First-principles data

Crystal	Space group	Method	Remark	Result
LuScTe₂BrCl	Pmm2, no. 25	LDA (VWN)	-	calculated smallest direct gap 0.776 eV
Fr₂CuAgTiTe₄	C222, no. 21	r²SCAN+D3(BJ)-ATM	-	volume 34.8 Å³ per atom
TiZr₄	R-3m, no. 166	HSE06	without LO-TO splitting	top optical phonon 177 cm⁻¹
Cd₆ZnS₂Se₅	R3m, no. 160	HSE06	-	mean electron mass 0.13 electron masses